DFT results

| crystal | symmetry | system | method | remark | ¹⁹⁵Pt dipolar hyperfine constant A_dip (A∥ = A_iso + 2A_dip) [MHz] |
|---|---|---|---|---|---|
| C | Fd-3m | Pt on C's site, charge -2, spin 1, about C3v symmetry, nucleus: Pt with 7 C at 1.89 to 2.52 Å, part of the defect and with the most spin | hybrid DFT (HSE06) | transition-metal guests' couplings missed their lab check; the ground state is unsure; the orbital term is left out, and may be large | -232 |
| MgO | Fm-3m | Pt on Mg's site, charge 0, spin 1, about Oh symmetry, nucleus: Pt with 6 O at 2.23 Å, part of the defect and with the most spin | r²SCAN on HSE06 geometries | transition-metal guests' couplings missed their lab check; the orbital term is left out, and may be large; in a test radical the isotropic part was over 25% off the all-electron value | 0.00 |
| 3C-silicon carbide | F-43m | Pt at the Si position (PtSi), 3C polytype, charge +1, spin 1/2, about C1 symmetry, nucleus: Pt with 4 C at 2.01 to 2.03 Å, part of the defect and with the most spin | hybrid DFT (HSE06) | transition-metal guests' couplings missed their lab check; the orbital term is left out, and may be large | 338 |